First-principles data

Mn at the coincidence interface of Ru(0001) with Si-terminated 3C-SiC(111), most stable site, one solute atom per 0.76 nm², matched at 4:3 surface cells, rotated by 30°, SiC strained by 1.4% and 1.4% by r2SCAN (remark: an idealized interface, with no sites tried inside the SiC) → shortest Mn–C interatomic distance involving the solute 2.64 Å, shortest Mn–Ru interatomic distance involving the solute 2.66 Å, shortest Mn–Si interatomic distance involving the solute 2.80 Å, Bader charge on the Mn solute atom 0.79 e, Hirshfeld magnetic moment on the Mn solute atom 3.63 Bohr magnetons, Voronoi volume of the Mn solute 14.5 Å^3